Simulation summary

We ran r²SCAN+rVV10 on an O atom (bonded to N, and to Al of the surface) of intact adsorbed NO on adsorbate-free Al (111) facet (surface coverage 0.91 nm⁻²) (remark: at best metastable, as a reacted form is lower) and found that its bond length O-N is 1.46 Å, its bond length O-Al (to the surface) is 1.77 Å and its height above the adsorbate-free surface's top heavy atom is 1.8 Å.